Computed values

r2SCAN meta-GGA gives Mg2Rh5B3 in P4/mbm an average Bader charge of Mg of 1.63 e, an average Bader charge of Rh of -0.60 e and an average Bader charge of B of -0.09 e. HSE06 hybrid DFT gives NpTe in Fm-3m a theoretical VBM–CBM gap of 0.00 eV. r2SCAN meta-GGA gives filled skutterudite LaFe4As12 in Im-3 a plasma energy of 1.14 eV, a Fermi velocity v_F (rms) of 1.45 ×10⁵ m/s, a resistivity–mean free path product (ρλ) of 67.9 ×10⁻¹⁶ Ω m² and a spin polarization P of the electric current of -53 %. r2SCAN meta-GGA predicts that Sr2Pt3Ge in R-3m has an atomic volume of 20.0 Å3/atom. r2SCAN meta-GGA predicts that Pt2VGa in P4/mmm has a n(Ga 4p) per atom summed over filled states of 2.3 and a centroid of the occupied Ga 4p PDOS (E_F = 0) of -5.55 eV. r2SCAN+SOC gives Ba3Br5Cl in C2/c a magnitude of the valence-band spin splitting of 0.00 meV, a valence-band linear Rashba/Dresselhaus spin-splitting coefficient of 0.00 eV Å, a conduction-band spin splitting Δ_c of 0.00 meV and a spin-splitting coefficient α_CB of 0.00 eV Å. r2SCAN meta-GGA gives Y2PtGa in P4/mmm an ε″ (interband, 0.5 eV) of 47, an ε″ (interband, 0.75 eV) of 54, an ε″ (interband, 1 eV) of 47, an ε″ (interband, 1.25 eV) of 31, an ε″ (interband, 1.5 eV) of 28 and an ε″ (interband, 2 eV) of 14. r2SCAN+U gives Mn2UPuO8 in Cmmm a total magnetic moment per atom of 1.00 μ_B/atom.